{"compound": "Mo3Se2Te2", "space_group": "R-3", "system": "random alloy", "method": "r²SCAN", "volume [Å³/atom]": 24}